Computed values

| Formula | Space group | Functional | Result |
|---|---|---|---|
| Mg4IrPdIn2 | No. 187 | HSE12 | near-Fermi-level density of states (DOS, window half-width ≈ 0.2 eV) 0.400 states/eV per atom |
| ScZrRuAg | No. 99 | DFT-r2SCAN | near-Fermi-level density of states (DOS, window half-width ≈ 0.2 eV) 0.781 states/eV per atom; Fermi velocity averaged over the Fermi surface 3.553 10⁵ m/s |